First-principles data

[PET-MAD-S 1.6 (machine-learned potential)] WRuAl in #107: volume per atom = 14.3 Å3/atom
[PBEsol] In4BP2Sb3 in #160: arithmetic mean of the Voigt and Reuss shear moduli = 24.65 GPa, VRH Young's modulus = 64.21 GPa, C11 = 84.48 GPa, C12 = 36.77 GPa, C13 = 33.02 GPa, C33 = 117.5 GPa
[r2SCAN] NaYAs2O7 in C2, +1% uniaxial strain along [100]: elastic strain energy = 0.397 meV per atom, tension-positive uniaxial stress = 0.881 GPa
[HSE06] In2Ga2PAs3 in #156, at 6 GPa: volume per atom = 23.1 Å3/atom
[LDA+U] FePTe in #14: volume per atom = 15.8 Å3/atom
[HSE06] K2YBiSe4 in #10: conduction-band effective mass = 0.33 mₑ
[r2SCAN] SrMg4O5 in #12: average nearest-neighbor distance around O (CN = 6) = 2.237 angstrom
[HSE06] BaAg2Sn3 in #191: lowest q = 0 optical phonon frequency ν_opt (minus sign if imaginary) = 46.44 cm^-1
[PBEsol] CdHg4SSeTe3 in #8: volume per atom = 31.1 Å3/atom
[r2SCAN] La3CuNi in #63 (remark: doubtful: the cell and its end members may not have kept one structure): energy of mixing ΔE_mix (reference states: La3Cu2 and La3Ni2, both in space group I4/mmm) = 3.791 meV per atom
[revTPSS] K2Ag2ThS4 in #12, -0.8% uniaxial strain along [100]: calculated bandgap energy = 1.62 eV
[r2SCAN] Ga3P2As in #156: volume per atom = 21.0 Å3/atom
[PBEsol] NbMoAl in Imma: E_f = -0.15 eV atom⁻¹
[GLLB-SC] ScSnIO6 in P312, -1.2% biaxial strain in the (0001) plane: calculated bandgap energy = 1.96 eV
[HSE06+BSE] SrHfV2O8 in #12, +1.5% uniaxial strain along [001], other dimensions held: binding energy E_bind of the lowest momentum-direct exciton = 1.371 eV, photon energy of the first optically allowed exciton resonance = 3.428 eV, n(589 nm) with excitonic effects = 2.028
[HSE06+D3(BJ)] Au2BrI in #113, -1% uniaxial strain along [110]: calculated bandgap energy = 2.63 eV